elementary step CH₂CHC(O)CHCHCHC* + * → CH₂CHC(O)CHCCHC* + H* on Ni(111); harmonic transition-state theory on optB88-vdW//rev-vdW-DF2 (remark: the same calculation in rev-vdW-DF2 missed its lab check on barriers); log10 of the reverse reaction rate per site in s⁻¹ at unit coverages and 300 °C 7.7
conversion of surface-bound Al(CH₃)₂ and MoOF₄ into surface-bound Al(CH₃)₂F and MoOF₃ on Mo(110); harmonic transition-state theory on RPBE//rev-vdW-DF2 (remark: a pose with a barely broken bond is lower; only an estimate, as no saddle converged); log10 of the reverse reaction rate per site in s⁻¹ at unit coverages and 300 °C -0.5
surface decomposition of Co(PF₃)* to Co* + PF₃* over Co(0001); harmonic transition-state theory on rev-vdW-DF2 (remark: this method missed its lab check on barriers; no saddle, as the path falls straight to the products); log10 of the reverse reaction rate per site in s⁻¹ at unit coverages and 300 °C 11.8
the reaction COOH* → CO* + OH* on Co/Si-terminated CoSi(100); harmonic transition-state theory on r²SCAN+rVV10//rev-vdW-DF2 (remark: the same calculation in rev-vdW-DF2 missed its lab check on barriers; the energy of spin polarization is rev-vdW-DF2's; the saddle is mainly another motion than the bond's breaking; the slab's lower magnetic state isn't used); log10 of the reverse reaction rate per site in s⁻¹ at unit coverages and 300 °C -5.3
SiClOC(CH₃)(CHC(CH₃)(O))* → SiOC(CH₃)(CHC(CH₃)(O))* + Cl* on Ni/Si-terminated NiSi(111); harmonic transition-state theory on optB88-vdW//rev-vdW-DF2 (remark: the same calculation in rev-vdW-DF2 missed its lab check on barriers; the surface itself rearranges); log10 of the reverse reaction rate per site in s⁻¹ at unit coverages and 300 °C 1.9
dissociation of adsorbed TiI₄ into adsorbed TiI₃ and adsorbed I on the Si-terminated (021) surface of C49-TiSi₂ (indexed with a < c < b); harmonic transition-state theory on optB88-vdW//rev-vdW-DF2 (remark: the same calculation in rev-vdW-DF2 missed its lab check on barriers; the saddle has no imaginary mode on a rigid slab; the surface itself rearranges; it probably has a faster way to split); log10 of the reverse reaction rate per site in s⁻¹ at unit coverages and 300 °C 6.8; log10 of the reactive sticking coefficient at 300 °C 0.0
step in which adsorbed MoBr₄ and adsorbed SiCl₃ react to give adsorbed MoBr₃ and adsorbed SiBrCl₃ on Si-terminated Mo₃Si(110); harmonic transition-state theory on optB88-vdW//rev-vdW-DF2 (remark: the same calculation in rev-vdW-DF2 missed its lab check on barriers; an adsorbed state has a lower form, perhaps behind a barrier; a lower minimum than the products' lies just after the saddle); log10 of the reverse reaction rate per site in s⁻¹ at unit coverages and 300 °C 11.1
reaction Ru(EtCp)2* → Ru(cyclo[C(CHCH3)CHCHCHCH])(EtCp)* + H* on Al-terminated RuAl(100); harmonic transition-state theory on rev-vdW-DF2 (remark: this method missed its lab check on barriers; a bond is so stretched that an adsorbate may be little more than its pieces); log10 of the reverse reaction rate per site in s⁻¹ at unit coverages and 300 °C -6.4
the reaction Al(CH2CHCH2)(C2H5)2* → Al(CH2CHCH2)(C2H5)* + C2H5* on Al/Rh-terminated RhAl(110); harmonic transition-state theory on RPBE//rev-vdW-DF2 (remark: a bond is so stretched that an adsorbate may be little more than its pieces); log10 of the reverse reaction rate per site in s⁻¹ at unit coverages and 300 °C 8.1
*Al(CH₃)₂Cl → *Al(CH₃)₂ + *Cl on the Al/Co-terminated CoAl(110) facet; harmonic transition-state theory on r²SCAN+rVV10//rev-vdW-DF2 (remark: the same calculation in rev-vdW-DF2 missed its lab check on barriers; it probably has a faster way to split; no saddle was found on the path; the slab's lower magnetic state isn't used); log10 of the reverse reaction rate per site in s⁻¹ at unit coverages and 300 °C 10.3; log10 of the reactive sticking coefficient at 300 °C 0.0
the reaction hfac* + CH3OH* → Hhfac* + CH3O* on Rh(111), Hhfac: hexafluoroacetylacetone (enol), hfac: hexafluoroacetylacetonate; harmonic transition-state theory on optB88-vdW//rev-vdW-DF2 (remark: the same calculation in rev-vdW-DF2 missed its lab check on barriers; no saddle was found on the path); log10 of the reverse reaction rate per site in s⁻¹ at unit coverages and 300 °C 11.7
the reaction Ru(cyclo[CCH2CH2CHCHCH2CH2CH])(CO)3* → Ru(CO)3* + cyclo[CCH2CH2CHCHCH2CH2CH]* on Ru(0001); harmonic transition-state theory on optB88-vdW//rev-vdW-DF2 (remark: the same calculation in rev-vdW-DF2 missed its lab check on barriers; the saddle is mainly another motion than the bond's breaking); log10 of the reverse reaction rate per site in s⁻¹ at unit coverages and 300 °C 9.5
elementary step WOBr₄* + * → WBr₄* + O* on W(110); harmonic transition-state theory on r²SCAN+rVV10//rev-vdW-DF2 (remark: the same calculation in rev-vdW-DF2 missed its lab check on barriers; only an estimate, as no saddle converged; a reactant or product has no intact minimum); log10 of the reverse reaction rate per site in s⁻¹ at unit coverages and 300 °C -0.3
surface reaction CH₃O* → CH₃* + O* on the Si-terminated PtSi(011) surface (axes b < a < c); harmonic transition-state theory on rev-vdW-DF2 (remark: this method missed its lab check on barriers; the surface itself rearranges); log10 of the reverse reaction rate per site in s⁻¹ at unit coverages and 300 °C -10.5
the reaction Ti(NH3)CpCl2* → Ti(HCl)(NH2)CpCl* on N/Ti-terminated TiN(100); harmonic transition-state theory on rev-vdW-DF2 (remark: this method missed its lab check on barriers; close to its periodic image, so may depend on the cell's size; only an estimate, as no saddle converged); common logarithm of the rate constant of the back reaction in s⁻¹ at 300 °C 1.7
MoO(NH₃)Cl₃* dissociation to MoOCl₃* + NH₃* on β-Mo₂N(001) (Mo/N termination); harmonic transition-state theory on rev-vdW-DF2 (remark: this method missed its lab check on barriers; the program warned about an electronic state; a lower minimum than the products' lies just after the saddle; only an estimate, as no saddle converged); log10 of the reverse reaction rate per site in s⁻¹ at unit coverages and 300 °C 4.3
*AlH₂ → *AlH + *H on the Al/Ir-terminated IrAl(110) facet; harmonic transition-state theory on RPBE//rev-vdW-DF2; log10 of the reverse reaction rate per site in s⁻¹ at unit coverages and 300 °C 11.2
MoSi₂(112) surface reaction CO₂* → CO* + O* (tetragonal structure, Si-terminated slab, 12.1 at./nm² of preadsorbed O), supercell area of 1.24 nm²; harmonic transition-state theory on r²SCAN+rVV10//rev-vdW-DF2 (remark: the same calculation in rev-vdW-DF2 missed its lab check on clean surfaces' barriers; the surface itself rearranges; the layer rearranges into a higher form than its reference, and a lower one may exist; the layer has a lower arrangement that the search missed; the barrier may be too high, as the path starts above the reactants' lowest state; may include a further rebuilding of the surface); log10 of the reverse reaction rate per site in s⁻¹ at unit coverages and 300 °C -2.3
reaction Ni(iPr-dad)2* → Ni(iPr-dad)* + iPr-dad* on Al/Ni-terminated NiAl(110), iPr-dad: 1,4-diisopropyl-1,4-diazabutadiene; harmonic transition-state theory on RPBE//rev-vdW-DF2 (remark: DFT didn't follow the whole path); log10 of the reverse reaction rate per site in s⁻¹ at unit coverages and 300 °C -5.8; log10 of the reactive sticking coefficient at 300 °C -21.4
reaction SiI3N(C(CH3)(NCH3))(CH3)* → SiI2N(C(CH3)(NCH3))(CH3)* + I* on Sc/Si-terminated ScSi(010) (axes c < a < b); harmonic transition-state theory on r²SCAN+rVV10//rev-vdW-DF2 (remark: the same calculation in rev-vdW-DF2 missed its lab check on barriers; the program warned about an electronic state; it probably has a faster way to split; no saddle, as the path falls straight to the products; a reactant or product has no intact minimum; further bonds break past the saddle); log10 of the reverse reaction rate per site in s⁻¹ at unit coverages and 300 °C -8.4
the reaction CHCC* → CH* + C2* on Al-terminated θ-CuAl2(001); harmonic transition-state theory on r²SCAN+rVV10//rev-vdW-DF2 (remark: the same calculation in rev-vdW-DF2 missed its lab check on barriers); log10 of the reverse reaction rate per site in s⁻¹ at unit coverages and 300 °C 1.4
*CHNH₂ → *CHNH + *H on the Hf/N-terminated HfN(100) facet; harmonic transition-state theory on r²SCAN+rVV10//rev-vdW-DF2 (remark: the same calculation in rev-vdW-DF2 missed its lab check on barriers; the program warned about an electronic state); log10 of the reverse reaction rate per site in s⁻¹ at unit coverages and 300 °C -2.1
SiN(CH₃)₂* + H* → HN(CH₃)₂* + Si* on the Ni-terminated δ-Ni₂Si(100) surface (b < a < c); harmonic transition-state theory on RPBE//rev-vdW-DF2 (remark: the surface itself rearranges); log10 of the reverse reaction rate per site in s⁻¹ at unit coverages and 300 °C -4.0
Ta(CH₃)Cl₂* → Ta(CH₃)Cl* + Cl* on the Si-terminated TaSi₂(10-12) surface; harmonic transition-state theory on r²SCAN+rVV10//rev-vdW-DF2 (remark: the same calculation in rev-vdW-DF2 missed its lab check on barriers); log10 of the reverse reaction rate per site in s⁻¹ at unit coverages and 300 °C 7.6
conversion of Al(CH₃CH(CH₂)CH₃)2* and ScI₃* into Al(CH₃CH(CH₂)CH₃)2I* and ScI₂* on aluminum/scandium-terminated Al₃Sc(111); harmonic transition-state theory on optB88-vdW//rev-vdW-DF2 (remark: the same calculation in rev-vdW-DF2 missed its lab check on barriers; an adsorbate has partly split; close to its periodic image, so may depend on the cell's size); log10 of the reverse reaction rate per site in s⁻¹ at unit coverages and 300 °C 8.3
*SiH₃I → *SiH₂I + *H on the Si/Ti-terminated Ti₅Si₃(0001) facet; harmonic transition-state theory on r²SCAN+rVV10//rev-vdW-DF2 (remark: the same calculation in rev-vdW-DF2 missed its lab check on barriers; run without spin, with rev-vdW-DF2's change with spin added; the program warned about an electronic state; the barrier may be too low, as DFT didn't follow the whole path; it probably has a faster way to split); log10 of the reverse reaction rate per site in s⁻¹ at unit coverages and 300 °C -0.1; log10 of the reactive sticking coefficient at 300 °C 0.0
reaction NbH3Cp2* + H* → NbH3(Cp)* + CpH* on Si-terminated NbSi2(10-12); harmonic transition-state theory on rev-vdW-DF2 (remark: this method missed its lab check on barriers; the surface itself rearranges; the saddle is only one stage's, and another may be higher; the barrier may be far too high, as the path may not begin at the reactant's lowest pose; DFT didn't follow the whole path); log10 of the reverse reaction rate per site in s⁻¹ at unit coverages and 300 °C -11.0
elementary step TiBr₄* + AlI₃* → AlBrI₃* + TiBr₃* on the Al-terminated (110) surface of γ-TiAl; harmonic transition-state theory on RPBE//rev-vdW-DF2 (remark: may include the slab's own magnetism; no saddle, as the path falls straight to the products; a reactant or product has no intact minimum); log10 of the reverse reaction rate per site in s⁻¹ at unit coverages and 300 °C 8.2
the reaction SiI3N(C(CH3)(NCH3))(CH3)* → Me-amd* + SiI3* on Si-terminated CoSi2(111), Me-amd: N,N'-dimethylacetamidinate; harmonic transition-state theory on rev-vdW-DF2 (remark: this method missed its lab check on barriers; only an estimate, as no saddle converged); log10 of the reverse reaction rate per site in s⁻¹ at unit coverages and 300 °C -6.8; log10 of the reactive sticking coefficient at 300 °C -6.6
Al(CH₃)₂ClF* → Al(CH₃)₂Cl* + F* on the Al-terminated Al₃Ti(110) surface; harmonic transition-state theory on rev-vdW-DF2 (remark: this method missed its lab check on barriers; an adsorbate has partly split); log10 of the reverse reaction rate per site in s⁻¹ at unit coverages and 300 °C 8.9